DFT results

r²SCAN gives AgAl$_{3}$Cu (space group No. 156) a volume of 16.1 Å3/atom.